Mg₆ZnGa (space group C2/m), neutral antisite Mg on the Zn sublattice, 32-atom cell by HISS → density of states within about 0.4 eV of the Fermi level 0.323 states/eV per atom
V₄InC₂Sb (space group P6̄m2), W replacing vanadium (site 2 of 2), 1 in 16 by HSE06 → density of states within about 0.4 eV of the Fermi level 0.499 states/eV per atom
Mo₃ReS₅Se₃ (space group Cm), neutral S vacancy (site 5 of 5), 24-atom cell by HSE06 → density of states within about 0.4 eV of the Fermi level 0.289 states/eV per atom
La2Cu3GaGe4 (space group P-4m2), In substituting for Ge (site 1 of 3), 1 in 16 by LDA → density of states within about 0.4 eV of the Fermi level 0.268 states/eV per atom
Ni₂CuAl₄ (space group R3m), neutral Al vacancy (site 1 of 4), 28-atom cell by TM → density of states within about 0.4 eV of the Fermi level 0.518 states/eV per atom
Y₈Sn₅Bi (space group I4̄), neutral antisite Bi on the Y sublattice (site 1 of 2), 28-atom cell by LDA → density of states within about 0.4 eV of the Fermi level 0.541 states/eV per atom
RuCo₆ (space group R3̄m) by WC → density of states within about 0.4 eV of the Fermi level 1.281 states/eV per atom, spin polarisation near the Fermi level -40.48 %, largest spin moment on one atom 1.687 μB
Sr₂Ca₃Zn₂ (space group P1̄), neutral Ca vacancy (4-fold site), 35-atom cell by PBEsol → density of states within about 0.4 eV of the Fermi level 1.148 states/eV per atom